Computed values

InBP₂ (#187), on the lattice of GaBP2 | rev-vdW-DF2 | electronic DOS in a window of about ±0.2 eV centered on the Fermi energy: 0.098 states/eV per atom
Mg₂GeO₂Se₂ (#8), -4.5% uniaxial strain along [010] | PET-OMAD-S (machine-learned potential) | mean atomic volume: 19.1 A^3/atom
NiZnGa₄ (#12), -2.25% biaxial strain in the (001) plane | PBEsol (remark: doubtful) | strain-induced change in total energy: 7.892 meV/atom
trigonal Te (P3121), -1% biaxial strain in the (0001) plane | r²SCAN+D4 | lowest zone-center optical phonon frequency (negative if imaginary): 87.69 cm-1
Ba₂SrRu₃O₉ (#123) | MACE-MPA-0 (machine-learned potential) | lowest zone-center optical phonon frequency (negative if imaginary): 67.73 cm-1
L10 CoPt, at 4.5 GPa | PBEsol | c-axis Drude plasma frequency: 6.707 eV | direction-averaged resistivity scaling figure of merit (ρ0λ): 5.635 10⁻¹⁶ Ω m² | basal-plane ρλ: 5.261 10⁻¹⁶ Ω m² | c-axis resistivity–mean free path product: 6.570 10⁻¹⁶ Ω m²
Mo2TiNbN4 (Pmmm) | rev-vdW-DF2 | electronic DOS in a window of about ±0.2 eV centered on the Fermi energy: 0.592 states/eV per atom
CoAl₃ (#123), +2.4% biaxial strain in the (001) plane | MEAM (force field) (remark: without LO-TO splitting) | highest Γ-point phonon frequency: 344 cm-1